DFT-LDA predicts that ordered GaP₀.₅Sb₀.₅ (space group #160) has a mean atomic volume of 23.9 A^3/atom.
GGA-PBEsol predicts that ordered Cd₀.₅Mg₀.₅S₀.₂₅Se₀.₇₅ (space group #38) has a mean atomic volume of 26.2 A^3/atom.
PET-MAD-S 1.6 (machine-learned potential) gives KBiTeSe (space group #160) a mean atomic volume of 33.9 A^3/atom.
HISS gives ordered Sn₀.₅Ge₀.₅ (space group #8) a mean atomic volume of 28.1 A^3/atom.